Simulation summary

| Crystal | System | Theory | Result |
|---|---|---|---|
| wurtzite GaN doped with 33.3% In on the cation sites | (0001) film, +2% biaxial strain, one Ga32In16N48 SQS | r2SCAN+rVV10 | average Born effective charge of Ga perpendicular to the c axis 2.73 e; mean Born effective charge of gallium parallel to the c axis 2.81 e; average Born effective charge of In perpendicular to the c axis 2.80 e; mean Born effective charge of indium parallel to the c axis 3.00 e; average Born effective charge of N perpendicular to the c axis -2.75 e; mean Born effective charge of nitrogen parallel to the c axis -2.87 e |
| GaN in the wurtzite structure | (0001) film, +3% epitaxial strain | r2SCAN+rVV10 | average Born effective charge of Ga perpendicular to the c axis 2.68 e; mean Born effective charge of gallium parallel to the c axis 2.78 e; average Born effective charge of N perpendicular to the c axis -2.68 e; mean Born effective charge of nitrogen parallel to the c axis -2.78 e |
| Li and P co-doped wurtzite GaN (8.33% and 8.33% of cation sites, respectively) | zero stress, one Ga40Li4P4N48 special quasirandom structure (SQS) | r2SCAN+rVV10 | average Born effective charge of Ga perpendicular to the c axis 2.67 e; mean Born effective charge of gallium parallel to the c axis 2.79 e; average Born effective charge of Li perpendicular to the c axis 0.93 e; mean Born effective charge of lithium parallel to the c axis 1.04 e; average Born effective charge of P perpendicular to the c axis 3.67 e; mean Born effective charge of phosphorus parallel to the c axis 3.38 e |
| wurtzite GaN with Mg on 12.5% of the cation sites and Ti on 12.5% of the cation sites | stress-free, one quasi-random Ga36Mg6Ti6N48 cell | r2SCAN+rVV10 | average Born effective charge of Ga perpendicular to the c axis 2.70 e; mean Born effective charge of gallium parallel to the c axis 2.82 e; average Born effective charge of Ti perpendicular to the c axis 3.47 e; mean Born effective charge of titanium parallel to the c axis 3.81 e; average Born effective charge of Mg perpendicular to the c axis 1.89 e; mean Born effective charge of magnesium parallel to the c axis 2.10 e |